MgF2 (space group P42/mnm), rutile-type structure, in tension along [001], other stresses relaxed
functional: HSE06 on r²SCAN geometries
remark: past the first instability in r2SCAN; on a coarse k-mesh that may miss the band edges
band-gap energy at the highest point of the r2SCAN stress–strain curve: 7.81 eV

amorphous phase of Ta3N5, reaction Ta-N + H2S → Ta-SH + H-N of one molecule with one Ta-N bond, mean of representative bonds, n = 2
functional: r²SCAN on r²SCAN+rVV10 geometries
remark: the same calculation in r2SCAN+rVV10 missed its lab check on reaction energies; a learned potential made the glass; the search is unsure in glasses with a metal; many such bonds gave no path; at some sites the attacked bond doesn't fully break; at some sites it includes a lasting rearrangement of the glass
ΔE_rxn (vs. free molecule + empty glass, negative = favourable): 1.18 eV

oxygen-deficient Y-doped rutile TiO2 (2 Ti-site Y and 1 O vacancy in 8 f.u.), lowest-energy configuration found, (110) film epitaxially strained to RuO2, space group Cm
functional: PBEsol
remark: not checked against measurements; the rutile cell may be better seen as another phase, as it has trigonal-prismatic sites; the rutile cell is partly reconstructed; for one orientation of the dopants
energy of the strained cell relative to the stress-free cell: 66.5 meV per formula unit
average in-plane stress σ_avg (> 0 for tension): -2.2 GPa

gas-phase protolysis Ni(dmap)2 + N2H4 → Ni(NH2NH)(dmap) + Hdmap, Hdmap: 1-dimethylamino-2-propanol, dmap: 1-dimethylamino-2-propoxide
functional: transition-state theory with Eckart tunneling on r²SCAN-D4//ωB97X-D3(BJ)
remark: the same calculation in ωB97M-V missed its lab check on rates; spin-contaminated; part of the path wasn't followed, so the barrier may be higher
log10 k at 100 °C (high-pressure limit, k in cm³ molecule⁻¹ s⁻¹): -22.5
log10 k at 200 °C (high-pressure limit, k in cm³ molecule⁻¹ s⁻¹): -20.8
log10 k at 300 °C (high-pressure limit, k in cm³ molecule⁻¹ s⁻¹): -19.6
log10 k at 400 °C (high-pressure limit, k in cm³ molecule⁻¹ s⁻¹): -18.8

NH2- and NH-covered beta-phase Si3N4(0001) (6.0 and 6.0 per nm², respectively), Sn atom (in a molecule with no bond to the surface; bonded to 4 N) of intact adsorbed Sn(NMe2)4, surface coverage 0.67 nm⁻²
functional: r²SCAN+rVV10
d_min(Sn–N): 2.02 Å
d_max(Sn–N): 2.05 Å
vertical distance above the highest heavy atom of the adsorbate-free surface: 3.7 Å

α-cristobalite SiO2(101) with 4.9 single silanols per nm², those unreacted O-H bonds that were held in place (3 per cell) around the step O-H* + Si(nPr)(OMe)3 → O-Si(OMe)3* + C3H8, 1.6 nm² cell
functional: finite-field PBEsol
remark: not checked against measurements; each bond is taken as a local mode
total stretching-mode intensity IIR before the reaction step (surface-normal field): 14 km/mol

single Sr atom on free-standing monolayer 1H-MoTe2 with a single Mo vacancy, adsorbed state, 62-atom supercell of the sheet
functional: HSE06+rVV10 on r²SCAN+rVV10 geometries
remark: the spin state depends on the k-mesh
HOMO energy relative to the vacuum level on the atom's side: -4.06 eV
LUMO energy referenced to vacuum at the atom-bearing face: -3.40 eV

Ti_i in Si-rich a-SiN:H with 13 at.% H, charge state 0, averaged over cells
functional: r²SCAN+rVV10 on r²SCAN geometries
remark: not checked against measurements; the glass is a bond-switching model; an electronic state is unsure; a lower path may be missing
overall barrier to travel 10 Å from the most stable position: 3.35 eV